{"formula": "amorphous In-Ga-Zn-O (In:Ga:Zn = 3:1:2)", "case": "O atom (bonded to 3 In and 1 Zn; 2.94 Å from the defect) at interstitial H (charge +1; as a hydroxyl; nearest metals In at 2.4 Å, In at 2.6 Å, In at 2.8 Å, In at 2.9 Å and In at 3.4 Å)", "xc": "r2SCAN", "remark": "not checked against measurements; a learned potential made the glass; without the cell's charged background, about 0.2 eV higher per unit of positive charge; with the core hole its sign may differ", "initial-state O 1s core-level binding energy shift relative to the O average in the defect-free film [eV]": 0.20, "O 1s binding energy shift in the initial-state approximation, relative to the same atom without the defect [eV]": -0.06}
{"formula": "amorphous In-Ga-Zn oxide (In:Ga:Zn = 5:1:6)", "case": "O atom (bonded to 1 In and 3 Zn; 3.84 Å from the defect) at interstitial H (charge +1; as a hydroxyl; nearest metals In at 2.5 Å, In at 2.7 Å, In at 2.7 Å, Zn at 2.8 Å and Zn at 3.0 Å)", "xc": "r2SCAN", "remark": "not checked against measurements; a learned potential made the glass; without the cell's charged background, about 0.2 eV higher per unit of positive charge; with the core hole its sign may differ", "initial-state O 1s core-level binding energy shift relative to the O average in the defect-free film [eV]": 0.60, "O 1s binding energy shift in the initial-state approximation, relative to the same atom without the defect [eV]": 0.56}
{"formula": "amorphous In-Ga oxide (In:Ga = 3:1)", "case": "O atom (neighbours In at 2.07 Å (which has 6 O), In at 2.10 Å (6 O), In at 2.10 Å (5 O); 2.62 Å from the defect) at interstitial H (charge -1; as H on metal; nearest metals In at 1.8 Å, In at 2.1 Å, In at 3.1 Å, In at 3.5 Å and In at 3.7 Å)", "xc": "r2SCAN", "remark": "not checked against measurements; a learned potential made the glass; usually not the lowest form at this charge; without the cell's charged background, about 0.2 eV higher per unit of positive charge; with the core hole its sign may differ", "initial-state O 1s core-level binding energy shift relative to the O average in the defect-free film [eV]": -0.71, "O 1s binding energy shift in the initial-state approximation, relative to the same atom without the defect [eV]": -1.06}
{"formula": "amorphous In-Zn oxide (In:Zn = 2:1)", "case": "O atom (bonded to 1 In and 2 Zn; 3.26 Å from the defect) at an O vacancy (charge +2; the missing O was bonded to 1 In and 3 Zn; nearest metals Zn at 2.0 Å, Zn at 2.0 Å, Zn at 2.3 Å, In at 2.7 Å and In at 3.3 Å)", "xc": "r2SCAN", "remark": "not checked against measurements; a learned potential made the glass; without the cell's charged background, about 0.2 eV higher per unit of positive charge; with the core hole its sign may differ", "initial-state O 1s core-level binding energy shift relative to the O average in the defect-free film [eV]": 0.03, "O 1s binding energy shift in the initial-state approximation, relative to the same atom without the defect [eV]": 0.44}